DFT results

PBE+D3(BJ) gives a neutral Ga vacancy (site 1 of 2) in gamma-GaSe (R3m) (28-atom cell) an average outward relaxation of the first-neighbor shell around the defect of -0.360 Å and a maximum host-atom displacement of 1.222 Å.

PBE gives neutral V_Sb in Ga4SbAs3 (P-43m, cubic) (periodic cell with 32 atoms) an average outward relaxation of the first-neighbor shell around the defect of -0.327 Å and a maximum host-atom displacement of 0.327 Å.

PBE predicts that a neutral Au-on-Al antisite in MgAu2Al (P63/mmc) (32-atom cell) has an average outward relaxation of the first-neighbor shell around the defect of 0.131 Å and a maximum host-atom displacement of 0.131 Å.

PBE predicts that neutral V_Mg in antifluorite magnesium stannide (periodic cell with 24 atoms) has an average outward relaxation of the first-neighbor shell around the defect of -0.028 Å and a maximum host-atom displacement of 0.059 Å.